First-principles data

A Si atom (bonded to 3 O at 1.60 to 1.65 Å and 1 Si at 2.37 Å; bonded to the added O; 0.6 Å into the Si from the interface) at a regular Si-Si bond with added H and OH (charge 0; 0.6 Å into the Si from the interface) in a stack of structural model 2 of SiO2 on (001)-oriented Si was studied in HSE06 hybrid DFT (remark: one small model of the interface), where its q_Si (IAO, ground state) equals 1.45 e.